Task: estimate the vdW-DF3-opt2 result for DyAgS2 (space group P-3m1).
Answer: formation energy -1.37 eV per atom

Q: What does r²SCAN+D4 give for triclinic Li2Ag4(CO3)3 (space group P1)?
A: The formation energy is -1.23 eV per atom.

Q: What does r²SCAN give for tetragonal Th3GeO8 (space group I-42m)?
A: The formation energy is -3.53 eV per atom.

Task: estimate the r²SCAN result for triclinic Na2BaSiO4 (space group P-1).
Answer: formation energy -2.64 eV per atom

Task: estimate the r²SCAN result for hexagonal LuRuGe (lutetium ruthenium germanide) (space group P-62m).
Answer: formation energy -0.79 eV per atom

Task: estimate the r²SCAN+rVV10 result for hexagonal TiMoP2 (titanium molybdenum phosphide) (space group P-6m2).
Answer: formation energy -0.97 eV per atom

Q: What does HSEsol give for orthorhombic LiTl2F3 (lithium thallium fluoride) (space group Cmcm)?
A: The formation energy is -2.06 eV per atom.

Q: What does r²SCAN+rVV10 give for monoclinic Fr4SnPo2Se (space group Cm)?
A: The formation energy is -0.94 eV per atom.

Task: estimate the r²SCAN result for orthorhombic BeSb2 (beryllium antimonide) (space group C2221).
Answer: formation energy 0.04 eV per atom

Q: What does r²SCANh give for trigonal La2SbH3 (space group P-3m1)?
A: The formation energy is -0.99 eV per atom.

Q: What does r²SCAN give for orthorhombic Li2MnCl4 (lithium manganese chloride) (space group Imma)?
A: The formation energy is -1.88 eV per atom.

Q: What does r²SCAN+U give for tetragonal Li2FeSiO4 (lithium iron silicate) (space group P4/nmm)?
A: The formation energy is -2.35 eV per atom.